Simulation summary

According to transition-state theory on rev-vdW-DF2//r2SCAN+rVV10, the etch step (*O)SiF3 + NF3(g) → *ONF2 + SiF4(g) (NF3 breaking the last Si-O back bond; once the site has reacted with 1 HF) on amorphous SiO2 with 4.1 F per nm² (at the Si that starts bonded to F at 1.56, F at 1.57, F at 1.57 and O at 1.61 Å, whose 1.61 Å bond breaks, 1.45 nm² cell) (remark: r2SCAN+rVV10 missed its lab check on barriers; a lower path may exist; one patch of a glass that a learned potential made; one site of one small amorphous model; the surface is metastable, as it has a lower form) has a log10 reaction rate (s⁻¹ per free site, from gas, 1 Torr, 25 °C) of -27.4, a log10 reaction rate (s⁻¹ per free site, from gas, 1 Torr, 250 °C) of -15.0, a log10 reaction rate (s⁻¹ per free site, from gas, 1 Torr, 600 °C) of -8.2 and a log10 of the rate constant in s⁻¹ for reaction from the adsorbed state at 25 °C of -18.8.

According to PBEsol ΔSCF on r2SCAN geometries, the Mg<sub>Ga</sub>-S<sub>As</sub> associate in GaAs (charge 0, atom: S with 3 Ga at 2.45 Å and 1 Mg at 2.49 Å, part of the defect) (remark: such values missed their lab check, which had only other elements; one k-point can split like atoms by about 0.3 eV) has a S 2p core-level binding energy shift relative to substitutional S on the As site in charge state +1 of -0.36 eV.

According to r2SCAN+rVV10//rev-vdW-DF2, the transfer of one iodine atom from CH<sub>3</sub>CH<sub>2</sub>I* to the surface, leaving C<sub>2</sub>H<sub>5</sub>*, on Rh(111) initially covered with 1.9 EtCp groups/nm² (simulation cell of 1.57 nm² in the surface plane) (remark: the same calculation in rev-vdW-DF2 missed its lab check on clean surfaces' barriers; the slab's lower magnetic state isn't used; the clean surface's cell may differ in width) has a transition-state destabilisation relative to the clean surface, both energies referenced to the gas (positive = less stable) of 0.30 eV.

According to PBEsol on r2SCAN+rVV10 geometries, the short-circuited W(110)/Pca2_1-Hf<sub>0.5</sub>Zr<sub>0.5</sub>O<sub>2</sub>(001)/W(110) heterostructure (8 cation layers, chemically ordered alloy, body-centered cubic W strained into lattice match with the film, sharp-interface monodomain model, P relative to Fm-3m fluorite, top-interface O excess of 1/6 per terminating cation, polarized from bottom to top) (remark: not checked against measurements) has a through-thickness electric field in the film (positive along P, negative against it) of 2.3 MV/cm.

According to PBEsol on HSE06 geometries, an N vacancy (charge +1; 1.2 Å into the amorphous Si3N4 from the interface at the metal face (0001) of Al0.25Ga0.75N; nearest its centre are Ga at 1.8 Å, Si at 1.8 Å and Si at 1.8 Å) in a stack of Si<sub>3</sub>N<sub>4</sub> on polar Al<sub>0.25</sub>Ga<sub>0.75</sub>N surfaces (remark: atoms' shifts narrowly missed their lab check; one small model of the interface) has a defect-induced initial-state Ga 2p core-level shift for one atom 1.8 Å from the defect center of 0.98 eV, a defect-induced initial-state Si 2p binding-energy shift averaged over 2 atoms 1.8 Å from the defect center of 1.03 eV, a defect-induced initial-state N 1s core-level shift for one atom 2.6 Å from the defect center of 0.88 eV, a defect-induced initial-state N 1s core-level shift for one atom 2.7 Å from the defect center of 0.66 eV, a defect-induced N 1s XPS binding energy shift in the initial-state approximation for the one atom of the lower-valued of 2 types located 2.8 Å from the center of the defect of 0.71 eV and a defect-induced chemical shift of the nitrogen 1s binding energy (initial state, one atom, higher-valued of 2 environments at 2.8 Å from the defect centre) of 0.78 eV.

According to HSE06-D3(BJ)//r2SCAN+rVV10, the reaction F* + H* → HF(g) (recombinative desorption) at facing atoms of two dimer rows (Ge-F and Ge-H) on otherwise H-covered Si(001)-2×1 (2.36 nm² cell) (remark: a state with two lone dangling bonds may have a lower, spin-polarized form; its k-points omit Γ, so the gap may be too wide) has a calculated HOMO–LUMO gap of the thin slab after reaction (including surface states, any gaseous by-product removed) of 1.38 eV, an E<sub>HOMO</sub> − E<sub>vac</sub> of the slab after the reaction step with any gaseous product removed of -5.30 eV and a slab ε<sub>LUMO</sub> referenced to the vacuum level (after the step, any evolved gas removed) of -3.91 eV.

At the r2SCAN+rVV10 level, a V_S–F pair near the amorphous HfO<sub>2</sub>/1L MoS<sub>2</sub> heterointerface (within 1L MoS<sub>2</sub>, 1.5 Å away from interface no. 1) (remark: one site in one model; shallow levels aren't counted) shows an equilibrium charge state at E<sub>F</sub> = E<sub>VBM</sub> of monolayer MoS<sub>2</sub> of 1 e and an energetically most favourable defect charge with the Fermi level at the CB edge of a single MoS<sub>2</sub> layer of 0.00 e.

According to RPBE, boundary diffusion of N in hcp Ru along the (10-12)[1-210] symmetric tilt boundary (remark: the same calculation in r2SCAN missed its lab check) has a diffusion activation energy along [1-210], including any defect formation of 0.68 eV, a diffusion activation energy along [10-1-1], including any defect formation of 1.76 eV, a minimum activation energy over directions, referenced to bulk diffusion of -0.20 eV and an activation energy of the triple product sδD_gb minus that of bulk diffusion (easiest direction) of -1.17 eV.